RPBE run on Σ21 (541)[-111] symmetric tilt grain boundary in bcc Nb (remark: not checked against measurements; may depend on the cell's size) finished: work of separation = 3.27 J/m²
r²SCAN run on amorphous InGaZnO4, O atom (bonded to 2 Ga and 1 Zn; 3.51 Å from the defect) at an O vacancy (charge 0; the missing O was bonded to 2 In, 1 Ga and 1 Zn; nearest metals Ga at 1.4 Å, In at 2.0 Å, Zn at 2.5 Å, In at 2.7 Å and Zn at 3.2 Å) (remark: not checked against measurements; a learned potential made the glass; with the core hole its sign may differ) finished: initial-state O 1s binding-energy shift (relative to its element's mean in the defect-free film) = 0.13 eV, initial-state O 1s binding-energy shift (relative to the same atom without the defect) = 0.06 eV
HSE06 + one-dimensional multiphonon theory run on monoclinic HfO2 (P21/c), interstitial Cu, net spin 0 μB at charge +1 and 1 μB at charge 0 (remark: one charge is never the lowest (negative U); from an extrapolated curve; near or past the s-wave limit, so it only shows fast capture; such values missed their lab check badly, and real capture can be far faster) finished: direct multiphonon capture cross-section at 300 K (electron capture at charge +1) = 3.2e-13 cm², direct multiphonon capture cross-section at 150 K (electron capture at charge +1) = 6.3e-13 cm², direct multiphonon capture cross-section at 450 K (electron capture at charge +1) = 2.2e-13 cm², direct multiphonon capture coefficient at 300 K (electron capture at charge +1) = 3e-06 cm³/s, activation energy of the capture cross-section near 300 K (electron capture at charge +1) = -0.02 eV
a mean-field microkinetic model on RPBE//rev-vdW-DF2 (worse than guessing on published processes) run on thermal ALD of Ru on Ru(0001) from Ru(CH2CHCHCH2)(PhEt), then N2O, doses: 10 Pa for 2 s then 100 Pa for 10 s, with 5 s purges, PhEt: ethylbenzene (remark: this model missed its lab check; the precursor already loosens a ligand as it lands; the model has no sink for the precursor's carbon, so any that stays limits growth) finished: lowest temperature of the ALD window (scanned from 50 to 400 °C) = 375 °C
ωB97M-V/SMD//B3LYP-D4 run on the aqueous cleavage of the Si-N bond of Si(OSiH3)2(OH)-NHSiH3 (a cluster model of silicon oxynitride) by water, 3 further explicit waters, in pure water, associative path (remark: this method missed its lab check) finished: Gibbs energy of the reactant complex relative to the separated reactants (25 °C) = 11.5 kJ/mol, Gibbs energy of the first transition state relative to the separated reactants (Si-O forms, 25 °C) = 48.6 kJ/mol, Gibbs energy of the first intermediate relative to the separated reactants (adduct, 25 °C) = 47.8 kJ/mol, Gibbs energy of the second intermediate relative to the separated reactants (adduct, 25 °C) = 83.1 kJ/mol, Gibbs energy of the third intermediate relative to the separated reactants (adduct, 25 °C) = 22.3 kJ/mol, Gibbs energy of the product complex relative to the separated reactants (25 °C) = -15.0 kJ/mol
r2SCAN with HSE06 band edges run on alpha-Si3N4, cerium atom occupying a silicon lattice site (CeSi), substitutional on Wyckoff site 6c, surrounded by 4 nitrogen atoms at a mean 1.74 Å, atoms taken from and returned to the pure elements (remark: not converged with the cell's size; not checked against measurements) finished: formation energy with Fermi level in mid gap = 2.71 eV, most stable charge with Fermi level in mid gap = -1 e
PBE0-D3(BJ) run on gaseous LaCl3(PH3) finished: La-Cl distance (centre to ligand) = 2.594 Å, La-P distance (centre to ligand) = 3.083 Å, intrinsic atomic orbital charge on the central La = 1.05 e, Bader charge on the central La = 2.06 e
optB88-vdW//rev-vdW-DF2 run on BHOC(CH3)(CHC(CH3)(O))* → BH* + acac* on Rh(111), acac: acetylacetonate (remark: the same calculation in rev-vdW-DF2 missed its lab check) finished: activation barrier from the adsorbed reactant = 1.23 eV
transition-state theory on rev-vdW-DF2//r2SCAN+rVV10 run on dried a-SiO2 with strained, exposed Si sites and 1.4 free OH/nm², reaction O-H* + HfCl4 → O-HfCl3* + HCl at a full inhibitor layer of aniline (bound by aniline → C6H6N* + H*; 1.4 per nm²), 1.45 nm² slab cell, gas phase at 10 Pa (remark: not checked against measurements; one patch of a glass that a learned potential made; the slab has a lower form; with estimated vibrations) finished: log10 of the net rate per site in s⁻¹, ignoring competing reactions (150 °C) = 3.4, log10 of the net rate per site in s⁻¹, ignoring competing reactions (250 °C) = 2.6, log10 of the net rate per site in s⁻¹, ignoring competing reactions (350 °C) = 2.1
PBE0-D3(BJ) run on gaseous [Ge(OH)2]2 finished: dipole moment = 2.38 D, HOMO energy = -6.89 eV, calculated HOMO-LUMO gap = 5.77 eV, zero-point energy = 148.6 kJ/mol, standard entropy at 298 K = 393 J/(mol K), harmonic wavenumber of the strongest infrared band = 410 cm-1
PBEsol run on Pd_3 on clean β-Mo2N(001), most stable cluster geometry obtained, surface reaction not included (remark: the same calculation in r2SCAN+rVV10 missed its lab check; rests on an intact structure that is metastable against reacting with the surface) finished: energy to detach one atom as an isolated adatom = 0.34 eV
PBE0-D3(BJ)//ωB97X-D3(BJ) run on H-loss channel forming SiHCl⁻ in DEA to gaseous SiH2Cl (remark: not checked against measurements) finished: thermochemical threshold energy at 0 K = 1.30 eV
HSE06 run on O on N's site in a stack of amorphous Ta2O5 between TiN(001) electrodes with 5.2 more O per nm², 4.3 Å inside the electrode from interface 1, at a site bonded to 6 Ti, 8.6×10¹³ per cm² (remark: one site in one model; not checked against measurements) finished: formation energy at the electrode's Fermi level (against O2 molecules and N2 molecules) = -1.47 eV
r2SCAN with HSE06 band edges run on rutile GeO2 (P42/mnm), C on O's site, with the pure elements as reservoirs (remark: not checked against measurements) finished: formation energy with Fermi level in mid gap = 7.54 eV, most stable charge with Fermi level in mid gap = 0.00 e
HISS run on BN (F-43m), oxygen atom occupying a nitrogen lattice site (ON), total spin moment of 0 μB in the +1 charge state and 1 μB in the 0 charge state (remark: one charge is never the lowest (negative U)) finished: mass-weighted displacement ΔQ between the charge states (+1/0) = 1.61 amu^½ Å, largest displacement of an atom between the charge states (+1/0) = 0.35 Å
transition-state theory on r2SCAN+rVV10 (no better than guessing on published processes) run on bare Cu(111) vs. a-SiO2 (4.1 OH/nm²), initial uptake of Hf(NO3)4 after the inhibitor aniline (100 Pa; a full layer wherever it stays), precursor gas at 10 Pa (remark: this method missed its lab check on sticking probabilities; first steps on ideal surfaces, not a film's selectivity; one patch of a glass that a learned potential made; the slab has a lower form; this approach missed its lab check on selectivity; uptake on Cu(111) is rough) finished: log10 of the uptake rate on Cu(111) over that on SiO2 (350 °C) = 3.2
HSE06 run on C vacancy near the SiO2/4H-SiC(0001) and (000-1) interfaces, SiO2/4H-SiC(000-1) (C face) interface 2, site in the 4H-SiC 0.6 Å from the interface, 4 Si neighbours (remark: one site in one model; the defect moves or rebonds away from this site) finished: net spin moment (charge state +1) = 1 μB, shortest distance across the vacancy, Si-Si (charge state +1) = 3.09 Å, largest Hirshfeld spin of one atom, on Si (charge state +1) = 0.51 μB
r²SCAN run on TaN (P-6m2), free-standing 0.62 nm diameter [0001] nanowire, wire stoichiometry Ta4N4, 8 atoms in the 1D unit cell (remark: partly reconstructed from the ideal cut; magnetic here, unlike the bulk, perhaps spuriously) finished: mean change in bond length on relaxing from the ideal cut = 2.4 %, largest distance between nuclei across the wire = 4.6 Å
transition-state theory on ωB97M-V//r2SCAN+rVV10 run on amorphous Al2O3 with 7.2 OH per nm², H2O adsorbed on a full inhibitor layer of bis(dimethylamino)dimethylsilane (bound by SiMe2(NMe2)2 + H* → SiC4H12N* + C2H7N; 1.8 per nm²), 1.11 nm² cell, gas at 10 Pa (remark: r2SCAN+rVV10 missed its lab check on layers' densities and losses; one patch of a glass that a learned potential made; the slab has a lower form) finished: log10 of the equilibrium fractional coverage by the intact molecule, ignoring reactions (250 °C) = -4.9
LDA run on SrTiO3 (perovskite, 4 f.u. cell, 1 Hf in place of Ti), epitaxial (001) film, +3% in-plane biaxial strain, P2 symmetry, axes apc ≤ bpc (remark: not checked against measurements; for one orientation of the dopants; its symmetry isn't settled) finished: lattice constant a = 4.020 Å, lattice constant b = 4.020 Å, lattice constant c = 3.816 Å, volume per formula unit = 61.67 Å³, mean bond angle at the anions that join octahedra = 163.8 degrees
LC-ωPBE run on Si2N2O/Si(001), Si dangling bond (backed by three Si, a centre of the Pb family) near the interface, 0.8 Å into the Si from interface 1, total charge 0, reaction: Si• + HF → Si-F + H (remark: one path at one site in one model; the released atom ends up bonded, not free; an end point may not be fully relaxed; not checked against measurements) finished: energy of the transition state relative to the neutral dangling bond alone and HF in the gas = 1.35 eV, energy of the final state relative to the neutral dangling bond alone and HF in the gas = -0.78 eV, reaction energy from separated reactants to separated products = 0.43 eV
r²SCAN run on (11-25)[1-100] symmetric tilt grain boundary in hcp Ti (remark: not checked against measurements; r2SCAN puts another bulk phase lower; a lower structure may exist; may depend on the cell's size; the boundary is a wide layer) finished: work of separation to the crystal's plain, relaxed faces = 3.67 J/m²
BEEF-vdW on rev-vdW-DF2 geometries run on adsorbate-free monoclinic ZrO2(-111) surface, ordered monolayer of the thiol C12H10S (R-SH → RS* + H*, R = biphenyl-4-yl, H* on a surface anion), surface density 2.25 molecules per nm², 1 in each cell (remark: not checked against measurements) finished: reaction energy per molecule (from the uncoated surface and the gas, negative if favourable) = -1.67 eV
HSE06 on r2SCAN+rVV10 geometries run on wurtzite-structure AlN containing 12.5 at.% zinc and 4.17 at.% molybdenum relative to total cations, stress-free, Al40Zn6Mo2N48 SQS supercell, one configuration (remark: this method missed its lab check) finished: calculated band gap (counting any defect levels) = 1.40 eV
transition-state theory on ωB97M(2)//ωB97M-V run on gas-phase reaction SbH2Cl → SbH + HCl (remark: not checked against measurements; the program warned about an electronic state; the products need a change of spin) finished: log10 of the high-pressure rate constant in s⁻¹ (200 °C) = -9.3, log10 of the high-pressure rate constant in s⁻¹ (300 °C) = -5.2, log10 of the high-pressure rate constant in s⁻¹ (400 °C) = -2.4
PBEsol run on sphalerite-structure AlN:Sc (4.17 at.% of cations), stress-free, Al46Sc2N48 SQS supercell, one configuration finished: lattice constant a = 4.396 Å
rev-vdW-DF2 on r2SCAN+rVV10 geometries run on one V atom on free-standing monolayer 1H-MoS2 with a 21.8° tilt boundary of pentagons and heptagons, with S-S bonds (remark: not checked against measurements; leaving the opening costs more) finished: barrier to pass through the sheet from its deepest site = 2.26 eV
vdW-DF2 run on iPrOH adsorbed on W(110), with half a layer of O in threefold hollows (2×1), undissociated, 0.88 molecules/nm² finished: shortest bond from adsorbate O to surface W = 2.32 Å
PBEsol run on clean, 2×1-reconstructed (001) face of silicon, band of the rock of SiH2 bonded to two Ge (one mode per cell) at the reacting site after the step SiH2(g) → SiH2* (at neighbouring atoms of two dimers in one row (bare Ge and bare Ge)), supercell cross-section 2.4 nm² (remark: not checked against measurements; the product may have lower forms) finished: infrared intensity (per cell, field normal to the surface) = 0.5 km/mol
r2SCAN with HSE06 band edges run on CaF2 (Fm-3m), sulfur atom occupying a fluorine lattice site (SF) (remark: this method missed its lab check on levels) finished: zero phonon line (hole capture at charge -1) = 4.84 eV, relaxation energy (hole capture at charge -1) = 1.42 eV, mean phonon energy (hole capture at charge -1) = 46 meV, lower bound on the Huang Rhys factor (hole capture at charge -1) = 30.7, classical barrier to nonradiative capture (hole capture at charge -1) = 2.06 eV, emission width at 300 K (hole capture at charge -1) = 0.71 eV
PBEsol + a wind-force scattering model run on Al8Mo3 (C2/m), jump of one host Mo atom into a neighboring Mo vacancy, 3.68 Å hop from Mo 2a to Mo 4i, jump vector (0.09, 0, -0.34) in fractional coordinates, β = 101° (remark: the same calculation in r2SCAN missed its lab check; the scattering model may not suit this case; may be far off, as the crystal has few carriers; another atom leaves its site on the way; the calculated sign isn't robust; its sign is often wrong in transition metals) finished: electron-wind coefficient K, the wind's effective charge times the resistivity (negative if pushed along the electron flow) (current along the jump) = 635 μΩ cm
r2SCAN-D4//PBE0-D3(BJ) run on the gas-phase reaction RuO2 → RuO + O (remark: not checked against measurements; the program warned about an electronic state; spin-orbit coupling is treated only roughly) finished: reaction enthalpy at 298 K = 517.9 kJ/mol